{"formula": "h-boron nitride", "case": "pair made of Si on the B site and a B vacancy defect, at the measured lattice, charge -2, atom: N with 2 B at 1.42 to 1.59 Å and 1 Si at 1.64 Å, part of the defect", "xc": "PBEsol ΔSCF on r2SCAN geometries", "remark": "such values missed their lab check", "ΔBE(N 1s) vs. defect-free bulk [eV]": -2.63}
{"formula": "uncovered (0001) face of ruthenium", "case": "N atom (in C8H24N4Ta; bonded to 2 C and Ta, and to Ru of the surface; N-C 1.46 to 1.47 Å, N-Ta 2.08 Å, N-surface Ru 2.25 Å) of reacted Ta(NMe2)5 (split into C8H24N4Ta (on Ru) and C2H6N (on Ru)), coverage 0.99 per nm²", "xc": "r2SCAN ΔSCF on r2SCAN+rVV10 geometries", "remark": "not checked against measurements; other products may be lower", "core-level N 1s binding-energy shift (relative to N bonded to 2 C and Ta in gaseous Ta(NMe2)5, a mean over 5 such atoms, after adding the adsorbate-free surface's work function) [eV]": 1.10, "initial-state part of the N 1s shift (relative to N bonded to 2 C and Ta in gaseous Ta(NMe2)5, a mean over 5 such atoms, after adding the adsorbate-free surface's work function) [eV]": 3.25, "final-state (screening) part of the N 1s shift (relative to N bonded to 2 C and Ta in gaseous Ta(NMe2)5, a mean over 5 such atoms, after adding the adsorbate-free surface's work function) [eV]": -2.15}
{"formula": "amorphous SiO2 surface at a coverage of 4.1 OH per nm²", "case": "N atom (in C2H6NSb; bonded to 2 C and Sb) of the adsorbed product of the step O-H* + O-Sb(NMe2)2* → (O)2Sb(NMe2)* + HNMe2 (earlier: Sb(NMe2)3 binds at O-H and loses NMe2 as HNMe2), coverage 0.69 per nm²", "xc": "HSE06 ΔSCF on r2SCAN+rVV10 geometries", "remark": "not checked against measurements; one small patch, and a learned potential made the glass; the surface is metastable, as it has a lower form; the product may have lower forms; less sure, as electrons probably drifted into a level that the hole pulls down", "core-level N 1s binding-energy shift (relative to N bonded to 2 C and Sb in gaseous Sb(NMe2)3) [eV]": 0.55}
{"formula": "cubic gallium monophosphide", "case": "pair made of N on the P site and O on the P site, charge +1, atom: N with 4 Ga at 1.96 to 2.09 Å, part of the defect", "xc": "HSE06 ΔSCF on r2SCAN geometries", "remark": "such values missed their lab check; one k-point can split like atoms by about 0.3 eV", "N 1s core-level shift with respect to N_P in the 0 charge state [eV]": 0.45}
{"formula": "hydroxylated monoclinic HfO2 (-111) facet with 2.3 terminal OH and 2.3 μ-OH groups per nm²", "case": "N atom (bonded to 2 C and Sn, and to Hf of the surface; one of 2 alike) of intact adsorbed Sn(NMe2)4, coverage 0.76 per nm²", "xc": "r2SCAN ΔSCF on r2SCAN+rVV10 geometries", "remark": "not checked against measurements; at best metastable, as a reacted form is lower", "shift in N 1s binding energy from that of N bonded to 2 C and Sn in tetrakis(dimethylamido)tin(IV) vapour [eV]": -0.18, "N 1s core-electron binding-energy shift excluding final-state relaxation, relative to N coordinated by 2 C and Sn in gas-phase Sn(NMe₂)₄ [eV]": 1.10, "screening contribution to the N 1s binding-energy shift relative to N bonded to 2 C and Sn in tetrakis(dimethylamido)tin vapour [eV]": -1.28}
{"formula": "uncovered (110) face of molybdenum", "case": "N atom (in C4H12N2Ti; bonded to 2 C and Ti, and to Mo of the surface) of the adsorbed product of the step Ti(NMe2)3* → Ti(NMe2)2* + NMe2* (earlier: Ti(NMe2)4 dissociates at its bond to NMe2), coverage 0.89 per nm²", "xc": "RPBE ΔSCF on r2SCAN+rVV10 geometries", "remark": "not checked against measurements; the product may have lower forms", "N 1s BE shift vs. N bonded to 2 C and Ti in Ti(NMe2)4(g) (adsorbate-free surface WF added) [eV]": 0.23}
{"formula": "θ-TaN(0001), with a full layer of NH in the places of the next N", "case": "N atom (in C6H18HfN3; bonded to 2 C and Hf; accepting an H bond from N; one of 3 alike) of the adsorbed product of the step N-H* + Hf(NMe2)4 → N-Hf(NMe2)3* + HNMe2, coverage 1.12 per nm²", "xc": "r2SCAN ΔSCF on r2SCAN+rVV10 geometries", "remark": "not checked against measurements; an idealized termination; the program warned about the relaxation's electronic state; the slab is probably too thin, so it may be 0.4 eV off; the product may have lower forms", "vacuum-referenced N 1s binding-energy shift (work function of the adsorbate-free surface added) vs. N bonded to 2 C and Hf in gas-phase tetrakis(dimethylamino)hafnium [eV]": -2.57, "initial-state N 1s CLS (ref.: N bonded to 2 C and Hf in gas-phase TDMAHf, work function Φ of the adsorbate-free surface added) [eV]": -1.04, "final-state (screening) part of the N 1s shift (relative to N bonded to 2 C and Hf in gaseous Hf(NMe2)4, after adding the adsorbate-free surface's work function) [eV]": -1.53}
{"formula": "bare β-Si3N4(0001)", "case": "N atom (bonded to 3 Si) of intact adsorbed trisilylamine, coverage 0.67 per nm²", "xc": "HSE06 ΔSCF on r2SCAN+rVV10 geometries", "remark": "not checked against measurements; the surface is metastable, as it has a lower form; at best metastable, as a reacted form is lower", "XPS chemical shift of N 1s vs. N bonded to 3 Si in SiH3(NSi2H6)(g) [eV]": 0.65}
{"formula": "AlN(10-10) with coadsorbed NH2 and H, one on each first-layer Al and N atom, respectively", "case": "N atom (in C2H8AlN2; bonded to H, N and Al; accepting 2 H bonds from N, donating an H bond to N) of the adsorbed product of the step N-AlEt2* + N2H4 → N-AlEt(NHNH2)* + C2H6 (earlier: AlEt3 monomer binds at N-H and loses Et as C2H6), coverage 1.08 per nm²", "xc": "HSE06 ΔSCF on r2SCAN+rVV10 geometries", "remark": "not checked against measurements; the product may have lower forms", "N 1s binding energy shift relative to N bonded to 2 H and N in gas-phase N2H4 [eV]": -3.73}
{"formula": "Si(100)-(2×1) with every dimer capped by one OH and one H, the OH groups aligned on one side of the row", "case": "N atom (in C6H19AlN3; bonded to 2 C and Al) of reacted Al(NMe2)3 (turned into C6H19AlN3 (with H from the slab, on O)), coverage 0.85 per nm²", "xc": "r2SCAN ΔSCF on r2SCAN+rVV10 geometries", "remark": "not checked against measurements; the surface is metastable, as it has a lower form; other products may be lower", "N 1s CLS (reference: N bonded to 2 C and Al in gas-phase Al(N(CH3)2)3) [eV]": -0.90, "initial-state part of the N 1s shift (relative to N bonded to 2 C and Al in gaseous Al(NMe2)3) [eV]": 0.11, "final-state (screening) part of the N 1s shift (relative to N bonded to 2 C and Al in gaseous Al(NMe2)3) [eV]": -1.01}
{"formula": "Si3N4 on polar-face GaN", "case": "N atom (bonded to 2 H at 1.01 Å and 1 Si at 1.70 Å; bonded to the added H; 1.6 Å into the amorphous Si3N4 from the interface at the N face (000-1) of GaN) at interstitial H (charge +1; 1.9 Å into the amorphous Si3N4 from the interface at the N face (000-1) of GaN) in a stack", "xc": "PBEsol ΔSCF on HSE06 geometries", "remark": "atoms' shifts narrowly missed their lab check; one small model of the interface; includes this model's interface dipole", "ΔE_B(N 1s) with respect to the mean E_B inside the GaN without the defect [eV]": 0.96, "initial-state part of ΔE_B(N 1s) w.r.t. the mean E_B of interior sites in GaN with the defect absent [eV]": -0.39, "ΔE_B(N 1s), final-state component, referred to the average line inside the GaN in the defect-free structure [eV]": 1.35}
{"formula": "amorphous Al2O3 surface at a coverage of 7.2 OH per nm²", "case": "N atom (bonded to 2 C and Mo) of intact adsorbed Mo(NtBu)2(NMe2)2, coverage 0.45 per nm²", "xc": "HSE06 ΔSCF on r2SCAN+rVV10 geometries", "remark": "not checked against measurements; one small patch, and a learned potential made the glass; the surface is metastable, as it has a lower form; at best metastable, as a reacted form is lower; a bond of the surface opens", "N 1s ΔE_B vs. gas-phase Mo(NtBu)2(NMe2)2 N bonded to 2 C and Mo [eV]": 0.56}
{"formula": "TiN(111)/orthorhombic Hf0.5Zr0.5O2/TiN(111) stack with 5.6 additional O atoms per nm²", "case": "N atom (bonded to 6 Ti at 2.13 to 2.17 Å; 3.0 Å from the defect's centre; 3.5 Å into the electrode from the electrode's outer plane that the polarization points away from) at an N vacancy (3.5 Å into the electrode from the electrode's outer plane that the polarization points towards) in a stack", "xc": "PBEsol ΔSCF on r2SCAN geometries", "remark": "atoms' shifts narrowly missed their lab check; one small model of the interface; the oxide has a head-to-head domain wall", "XPS binding-energy shift of N 1s from the same atom's defect-free value [eV]": 0.08, "N 1s core-level shift in the initial-state approximation, with respect to the same atom in the absence of the defect [eV]": 0.06, "final-state contribution to the N 1s core-level shift relative to the same atom without the defect [eV]": 0.02}
{"formula": "gaseous methylhydrazine (MeNHNH2)", "case": "N atom (bonded to H, N and C), isolated molecule", "xc": "all-electron r2SCAN ΔSCF on r2SCAN+rVV10 geometries", "XPS chemical shift of N 1s vs. N bonded to 3 H in NH3(g) [eV]": 0.19}
{"formula": "hydroxylated monoclinic ZrO2(-111), with 4.5 bridging OH per nm²", "case": "N atom (in C6H18N3Ti; bonded to 2 C and Ti, and to Zr of the surface; one of 2 alike) of the adsorbed product of the step O-H* + Ti(NMe2)4 → O-Ti(NMe2)3* + HNMe2, coverage 0.75 per nm²", "xc": "PBEsol ΔSCF on r2SCAN+rVV10 geometries", "remark": "not checked against measurements; the product may have lower forms", "N 1s photoemission binding-energy shift ΔE_b from the N site bonded to 2 C and Ti in an isolated TDMAT molecule [eV]": -0.27}
{"formula": "SiO2/GaN(1-100)", "case": "N atom (bonded to 1 Si at 1.76 Å and 3 Ga at 1.93 to 2.00 Å; 2.0 Å from the defect's centre; 0.9 Å into the GaN from the interface) at a Ga dangling bond (backed by three N) (charge 0; spin moment 1 μB; 0.7 Å into the GaN from the interface) in a stack", "xc": "PBEsol ΔSCF on HSE06 geometries", "remark": "atoms' shifts narrowly missed their lab check; one small model of the interface; the mean of any spin-split line", "XPS binding-energy shift of N 1s from the same atom's defect-free value [eV]": -0.03}